[PBE] MoS₂Se₂W, 2D sheet, uniaxially strained by +3.2% along a shortest lattice vector (remark: without LO-TO splitting): top zone-centre optical mode = 395 cm^-1
[PBE] KNaH4N2 in Pm, at 4.5 GPa (remark: doubtful): directionally averaged hole effective mass (harmonic mean) = 1.117 m0
[HSE06@PBE] monoclinic Cl₃I₂Na₅ in C2/m, No. 12, +1% biaxial strain parallel to (001), zero out-of-plane strain: theoretical minimum direct band gap = 4.405 eV
[PBEsol] cubic cesium silver yttrium fluoride Cs₂AgYF₆ in Fm3̄m, No. 225 (remark: doubtful): directionally averaged hole effective mass (harmonic mean) = 2.168 m0
[LDA] tetragonal CGeSi₂ in P4̄m2, No. 115, -0.8% [110] uniaxial strain: density of states within about 0.2 eV of the Fermi energy = 0.218 states/eV per atom, mean Fermi velocity ⟨vF⟩ = 5.288 10⁵ m/s, strain energy = 0.456 meV/atom, applied uniaxial stress (σ > 0 for tension) = -1.183 GPa
[PET-OMat-S (machine-learned potential)] MnFeCu3Ni3 in P-4m2: lowest zone-center optical phonon frequency (negative if imaginary) = 132.6 cm^-1
[PBEsol] orthorhombic magnesium cadmium zinc selenide MgCd₂ZnSe₄ in Amm2, No. 38, -2.4% [100] uniaxial strain: cell volume per atom = 25.9 Å³/atom
[PBE] Hf3GeO8 in P-4m2, at 12 GPa: theoretical bandgap energy = 1.31 eV
[GW (G0W0@LDA)] rock salt SSr in Fm3̄m, No. 225: theoretical minimum direct band gap = 4.655 eV; vs experiment: smallest direct gap = 4.83 eV (NaCl type, single crystal, 2 K, direct gap at X point)
[r²SCAN+D3(BJ)] orthorhombic niobium molybdenum sulfide NbMo₃S₈ in Pmm2, No. 25, under biaxial strain of +2.4% in the (010) plane: distance from sulfur to the furthest atom in its first coordination sphere = 2.470 angstrom, relative change in the (010) interplanar spacing = -0.758 %
[rev-vdW-DF2] hcp Pd in P63/mmc (remark: doubtful): mean Fermi velocity ⟨vF⟩ = 2.236 10⁵ m/s
[LDA] monoclinic Al₂Cu₂SSe₃ in C2, No. 5: heat of formation = -0.70 eV per atom